At the r2SCAN meta-GGA level, Hf<sub>3</sub>Co<sub>2</sub>Zn<sub>3</sub> in Cmcm shows a formation energy per atom of -0.15 eV atom⁻¹.